C dangling bond (backed by three Si, a C adatom over a second-layer C) with added NH2 near the interface of SiO2 on the polar faces of 4H-SiC, 0.4 Å into the amorphous SiO2 from interface 1, the Si face, (0001), of 4H-SiC against SiO2; DFT-HSE06 (remark: one site in one model; the passivant also bonds to other atoms; the defect moves or rebonds away from this site); net spin moment (charge state +2): 0.00 μB
As vacancy near the interface of pseudomorphic In0.5Ga0.5As on InP(001), 3.7 Å into the In0.5Ga0.5As from interface 1, at a site bonded to 2 Ga + 2 In; DFT-HSE06 (remark: one site in one model); net spin moment (charge state 0): 1 μB; shortest distance across the vacancy, In-In (charge state 0): 3.02 Å; largest Hirshfeld spin of one atom, on Ga (charge state 0): 0.33 μB